Simulation summary

According to HSE06, a (001)-oriented surface of orthorhombic LaC6N9 (lanthanum dicyanamide) (Cmcm, #63) (terminated by N over 2 C, from the bulk band edges) has an ionization potential of 7.8 eV.
According to r2SCAN, tetragonal BaAl4Sb2O12 (101) (I4/m, #87) (terminated by Al over 2 O, from the bulk band edges) has an ionization potential of 6.3 eV.
According to HSE06, monoclinic InSb3S6 (100) (P21/m, #11) (terminated by S over Sb, from the bulk band edges) has an ionization potential of 5.5 eV.
At the r2SCAN level, orthorhombic Sr2ZnO3 (101) (Pnma, #62) (terminated by Zn over O, from the bulk band edges) shows an ionization potential of 5.1 eV.
According to HSE06, monoclinic Sr2FeTaO6 (010) (P21/c, #14) (terminated by half a plane of O over half a plane of O and Sr2FeTaO2, from the bulk band edges) has an ionization potential of 7.5 eV.
According to HSE06, rhombohedral Li7NbO6 (11-26) (R3, #146) (terminated by 2 O over Li4NbO, from the bulk band edges) has an ionization potential of 6.1 eV.
According to HSE06, a (100)-oriented surface of orthorhombic Zr2WO4(PO4)2 (zirconium tungsten phosphate) (Pbcn, #60) (terminated by O over O, O and P, from the bulk band edges) has an ionization potential of 9.3 eV.
According to r2SCAN, rhombohedral Sr6CaSn(BO3)6 (10-11) (R-3, #148) (terminated by O over B, from the bulk band edges) has an ionization potential of 6.7 eV.
According to HSE06, the (01-12) surface of CaZn3(CO3)4 (R32) (ending in O over O, ZnC, O and O, from the bulk band edges) has an ionization potential of 7.8 eV.
At the r2SCAN+rVV10 level, tetragonal Ag2ZnGeTe4 (110) (I-4, #82) (terminated by AgGeTe2 over Te, from the bulk band edges) shows an ionization potential of 4.9 eV.
At the r2SCAN level, orthorhombic Sr3V2H2O5 (101) (Immm, #71) (terminated by H over Sr and H, from the bulk band edges) shows an ionization potential of 2.2 eV.
At the r2SCAN+U level, a (001)-oriented surface of monoclinic Mn(SeO3)2 (manganese(IV) selenite) (P21/c, #14) (terminated by O over Se, from the bulk band edges) shows an ionization potential of 8.3 eV.
According to r2SCAN, the (100) surface of elpasolite Cs2NaBiF6 (Fm-3m) (ending in Cs2F2 over NaBiF4, from the bulk band edges) has an ionization potential of 5.5 eV.
At the HSE06 level, the (10-12) surface of SrAg2Te2 (P-3m1) (ending in Te over Ag, from the bulk band edges) shows an ionization potential of 5.0 eV.
According to r2SCAN, orthorhombic Sr2ZrO4 (010) (Pbam, #55) (terminated by SrO over O, from the bulk band edges) has an ionization potential of 4.4 eV.
According to r2SCAN, a (011)-oriented surface of orthorhombic SbO2 (antimony tetroxide) (Pnna, #52) (terminated by 0.5 O (out of 2 O) over half a plane of Sb, 1.5 O (out of 2 O) and Sb, from the bulk band edges) has an ionization potential of 7.9 eV.
At the r2SCAN level, tetragonal Sr2Ag2NiO2Se2 (103) (I4/mmm, #139) (terminated by SrAg over Se, from the bulk band edges) shows an ionization potential of 3.8 eV.
At the HSE06 level, a (10-10)-oriented surface of trigonal Tl4V2O7 (thallium pyrovanadate) (P-3m1, #164) (terminated by 2 Tl over O, from the bulk band edges) shows an ionization potential of 5.9 eV.
According to r2SCAN, the (001) surface of AgCuInF6 (C2/c) (ending in half a plane of Ag over F, from the bulk band edges) has an ionization potential of 6.2 eV.
According to HSE06, monoclinic Cr2Te4O11 (001) (P21/c, #14) (terminated by O over O and Te, from the bulk band edges) has an ionization potential of 6.8 eV.
At the r2SCAN+rVV10 level, the (131) surface of Ca5GeSe6 (C2/m) (ending in Ca5GeSe6 over Ca5GeSe6, from the bulk band edges) shows an ionization potential of 4.8 eV.
At the r2SCAN level, monoclinic Ca3Ge2As4 (010) (P21/c, #14) (terminated by Ca2As2 over Ge, from the bulk band edges) shows an ionization potential of 4.4 eV.
According to HSE06, rhombohedral CaNi(CO3)2 (10-14) (R-3, #148) (terminated by O over O and C, from the bulk band edges) has an ionization potential of 7.4 eV.
At the r2SCAN level, orthorhombic MgCd2O3 (110) (Cmc21, #36) (terminated by MgCdO over O, from the bulk band edges) shows an ionization potential of 5.9 eV.
At the HSE06 level, thortveitite-type magnesium pyrophosphate (110) (terminated by 2 O over Mg, from the bulk band edges) shows an ionization potential of 8.6 eV.
At the HSE06 level, double perovskite Sr2YSbO6 (010) (terminated by O over O and SrO, from the bulk band edges) shows an ionization potential of 7.4 eV.
At the r2SCAN level, tetragonal PrZnSbO (001) (P4/nmm, #129) (terminated by half a plane of Zn over Sb, from the bulk band edges) (remark: 4f levels left out) shows an ionization potential of 4.7 eV.
According to HSE06, orthorhombic AgPdRhO4 (001) (Imma, #74) (terminated by Ag over 2 O, from the bulk band edges) has an ionization potential of 5.9 eV.
According to HSE06, the (010) surface of Ag2Mo2O7 (P-1) (ending in O over O and Ag, from the bulk band edges) has an ionization potential of 8.1 eV.
At the r2SCAN level, cubic Tb3Cu3Sb4 (110) (I-43d, #220) (terminated by half a plane of Sb over TbCu, from the bulk band edges) (remark: 4f levels left out) shows an ionization potential of 4.8 eV.
According to HSE06, orthorhombic CaFe4O6 (001) (Cmcm, #63) (terminated by O over Fe, from the bulk band edges) has an ionization potential of 5.5 eV.
At the r2SCAN level, the (211) surface of Cu2ScO4 (I41/a) (ending in O over Cu, from the bulk band edges) shows an ionization potential of 5.8 eV.